Calculated properties

NbWMoS6 [P3m1] / rVV10 / volume 18.9 Å³ per atom
tetragonal MnGe2 [No. 139] / PBEsol / volume 13.4 Å³ per atom
Pd4Tl3 [R-3] / BEEF-vdW / volume 20.1 Å³ per atom
SrAg2GeO4 [I222] / PBEsol / volume 14.4 Å³ per atom